Relaxed structures from a DFT study of one H atom on free-standing graphene with a four-atom hole (one C and its three neighbours)

They can include metastable forms, forms that only their symmetry keeps from distorting, and reference structures, such as a clean host or a free molecule. Many lattices were held, and may come from another functional. Learned potentials proposed many of the starting structures, and made any amorphous part.

A sheet (68 C and 1 H atoms), relaxed in r2SCAN+rVV10:
69
Lattice="14.7365 0 0 -7.3683 12.7622 0 0 0 14" pbc="T T F"
C 12.658 1.202 6.331
C 2.101 1.301 6.346
C 9.931 1.388 6.343
C 3.489 2.042 6.342
C 11.239 2.018 6.333
C -0.87 2.085 6.32
C 0.897 2.107 6.316
C 8.639 2.106 6.347
C -1.16 3.496 6.302
C 1.169 3.534 6.288
C 3.608 3.485 6.311
C 6.115 3.534 6.336
C 8.616 3.53 6.336
C 11.13 3.462 6.322
C -2.406 4.204 6.306
C 2.408 4.225 6.291
C 4.873 4.228 6.319
C 7.364 4.249 6.332
C 9.86 4.215 6.325
C 0.001 4.297 6.284
C -2.445 5.65 6.296
C -0.003 5.69 6.281
C 2.445 5.667 6.289
C 4.908 5.678 6.311
C 7.364 5.689 6.322
C 9.825 5.668 6.314
C -3.683 6.379 6.303
C -1.236 6.384 6.287
C 1.23 6.389 6.284
C 3.681 6.39 6.301
C 6.144 6.423 6.317
C 8.585 6.42 6.317
C -3.701 7.812 6.301
C -1.233 7.801 6.292
C 1.231 7.805 6.295
C 3.695 7.821 6.307
C 6.162 7.893 6.318
C 8.564 7.894 6.314
C -2.461 8.508 6.299
C -0.002 8.513 6.3
C 2.456 8.508 6.306
C -4.934 8.559 6.306
C 4.927 8.571 6.318
C 7.358 8.704 6.323
C -2.445 9.922 6.323
C 0.001 9.931 6.322
C 2.448 9.925 6.321
C -4.934 9.994 6.316
C 4.917 10.001 6.327
C 7.347 10.3 6.334
C -1.23 10.639 6.339
C 1.225 10.64 6.329
C 3.655 10.62 6.33
C -6.036 10.89 6.315
C 5.994 10.952 6.333
C 3.762 12.021 6.339
C 1.255 12.057 6.343
C 5.134 12.47 6.338
C 2.523 12.742 6.343
C 4.805 1.398 6.382
C 7.367 1.412 6.359
C 6.081 2.106 6.36
C -3.662 10.63 6.354
C -3.729 12.006 6.449
C -1.248 12.054 6.363
C -2.52 12.74 6.406
C 0.002 12.759 6.354
C -5.157 12.489 6.635
H -5.361 12.434 7.719

A sheet (68 C and 1 H atoms), relaxed in r2SCAN+rVV10:
69
Lattice="14.7365 0 0 -7.3683 12.7622 0 0 0 14" pbc="T T F"
C 2.082 1.196 6.344
C 12.646 1.197 6.344
C 4.809 1.391 6.332
C 7.366 1.413 6.328
C 9.921 1.389 6.332
C 3.499 2.014 6.341
C 11.232 2.015 6.342
C -0.891 2.071 6.347
C 0.887 2.07 6.346
C 6.089 2.106 6.337
C 8.637 2.107 6.337
C -1.17 3.487 6.344
C 1.167 3.492 6.343
C 3.606 3.461 6.345
C 6.117 3.53 6.348
C 8.615 3.532 6.348
C 11.126 3.46 6.346
C -2.411 4.202 6.344
C 2.408 4.203 6.343
C 4.872 4.219 6.349
C 9.86 4.218 6.349
C 0.001 4.274 6.34
C -2.449 5.649 6.337
C 2.448 5.648 6.337
C 0 5.672 6.33
C 4.908 5.669 6.35
C -3.685 6.386 6.342
C -1.232 6.374 6.327
C 1.232 6.374 6.326
C 3.685 6.386 6.341
C -3.701 7.827 6.333
C -1.229 7.791 6.313
C 1.233 7.792 6.313
C 3.701 7.825 6.332
C -2.453 8.503 6.313
C 0.001 8.503 6.304
C 2.454 8.502 6.312
C -4.929 8.596 6.346
C 4.931 8.592 6.345
C -2.433 9.916 6.3
C 0.001 9.922 6.297
C 2.437 9.917 6.3
C -4.905 10.032 6.329
C 4.908 10.032 6.327
C -3.631 10.622 6.305
C -1.219 10.635 6.297
C 1.219 10.635 6.297
C 3.632 10.624 6.306
C -5.92 11.077 6.342
C 5.92 11.065 6.34
C -3.731 12.012 6.315
C -1.247 12.049 6.304
C 3.729 12.017 6.318
C 1.245 12.051 6.304
C -5.144 12.433 6.341
C 5.127 12.446 6.343
C -2.519 12.74 6.313
C 2.511 12.742 6.315
C -0.002 12.758 6.311
C 7.366 4.251 6.353
C 7.367 5.693 6.359
C 9.826 5.668 6.351
C 6.145 6.422 6.357
C 8.589 6.423 6.359
C 6.168 7.894 6.367
C 8.567 7.897 6.368
C 7.37 8.676 6.379
C 7.367 10.429 6.593
H 7.36 10.384 7.703

A sheet (68 C and 1 H atoms, net moment 1.1 μB), relaxed in r2SCAN+rVV10:
69
Lattice="14.7365 0 0 -7.3683 12.7622 0 0 0 14" pbc="T T F"
C 2.079 1.202 5.952
C 12.654 1.202 5.951
C 4.803 1.391 5.952
C 7.367 1.416 5.953
C 9.93 1.391 5.952
C 3.494 2.018 5.952
C 11.238 2.019 5.952
C -0.867 2.078 5.952
C 0.862 2.078 5.952
C 6.091 2.11 5.952
C 8.641 2.11 5.952
C -1.165 3.493 5.954
C 1.162 3.494 5.954
C 3.605 3.466 5.952
C 6.117 3.533 5.952
C 8.615 3.533 5.952
C 11.128 3.466 5.952
C -2.408 4.204 5.954
C 2.405 4.204 5.954
C 4.872 4.222 5.952
C 9.86 4.223 5.952
C -0.001 4.283 5.955
C 7.367 4.254 5.952
C -2.446 5.649 5.954
C 2.444 5.649 5.954
C -0.001 5.678 5.955
C 4.908 5.673 5.953
C 7.367 5.697 5.952
C 9.825 5.673 5.952
C -3.682 6.382 5.954
C -1.233 6.379 5.955
C 1.231 6.38 5.956
C 3.68 6.382 5.954
C 6.147 6.431 5.952
C 8.586 6.432 5.952
C -3.699 7.819 5.954
C -1.232 7.795 5.956
C 1.232 7.796 5.956
C 3.697 7.82 5.954
C 6.169 7.906 5.952
C 8.565 7.906 5.952
C -2.46 8.504 5.956
C 0 8.508 5.956
C 2.458 8.505 5.956
C -4.932 8.577 5.953
C 4.93 8.577 5.953
C 7.368 8.726 5.952
C -2.45 9.922 5.956
C 0.001 9.931 5.956
C 2.45 9.923 5.955
C -4.924 10.007 5.954
C 4.923 10.007 5.954
C 7.366 10.36 5.951
C -3.658 10.619 5.955
C -1.227 10.639 5.956
C 1.226 10.64 5.956
C 3.658 10.62 5.954
C -5.998 10.979 5.952
C 5.999 10.975 5.952
C -3.761 12.022 5.954
C 3.761 12.023 5.954
C -1.254 12.055 5.955
C 1.252 12.055 5.954
C -5.139 12.466 5.953
C 5.134 12.472 5.952
C -2.526 12.743 5.954
C 2.523 12.745 5.954
C -0.001 12.759 5.954
H 14.726 0.004 8.049

A sheet (68 C and 1 H atoms, net moment 2 μB), relaxed in r2SCAN+rVV10:
69
Lattice="14.7365 0 0 -7.3683 12.7622 0 0 0 14" pbc="T T F"
C 2.375 1.224 0.002
C 12.353 1.247 0.002
C 4.906 1.388 0.002
C 7.369 1.412 0.002
C 9.831 1.391 0.002
H -0.278 1.572 0.001
C 3.651 2.032 0.002
C 11.085 2.037 0.002
C 1.321 2.102 0.002
C 6.136 2.122 0.002
C 8.599 2.123 0.002
C 13.474 2.068 0.001
C -1.245 3.474 0.001
C 1.247 3.49 0.001
C 3.677 3.488 0.002
C 11.062 3.489 0.002
C 6.144 3.551 0.002
C 8.594 3.552 0.003
C -0.001 4.194 0.001
C 2.472 4.227 0.001
C 4.912 4.248 0.002
C 9.825 4.25 0.003
C 12.271 4.217 0.002
C 7.369 4.282 0.003
C -2.469 5.649 0.002
C 0.002 5.61 0.001
C 2.477 5.656 0.001
C 4.932 5.698 0.002
C 7.37 5.727 0.003
C 9.809 5.697 0.003
C -1.229 6.337 0.001
C 1.234 6.339 0.001
C 3.702 6.396 0.001
C 11.041 6.392 0.002
C 6.158 6.461 0.002
C 8.582 6.462 0.003
C -3.698 7.824 0.002
C -1.223 7.757 0.001
C 1.231 7.759 0.001
C 3.705 7.827 0.001
C 6.176 7.937 0.002
C 8.567 7.935 0.002
C -2.446 8.479 0.001
C 0.003 8.471 0.001
C 2.453 8.482 0.001
C -4.924 8.593 0.002
C 4.93 8.595 0.001
C 7.372 8.757 0.002
C -2.427 9.894 0.001
C 0.004 9.898 0.001
C 2.437 9.898 0.001
C -4.903 10.022 0.002
C 4.912 10.024 0.001
C 7.373 10.399 0.002
C -3.623 10.601 0.002
C -1.211 10.612 0.001
C 1.217 10.614 0.001
C 3.632 10.605 0.001
C -5.969 11.002 0.002
C 5.987 10.989 0.002
C -3.688 12.001 0.002
C -1.227 12.032 0.001
C 1.229 12.035 0.001
C 3.691 12.009 0.001
C -5.017 12.481 0.002
C 5.002 12.512 0.002
C -2.465 12.735 0.002
C 0 12.75 0.002
C 2.463 12.74 0.001
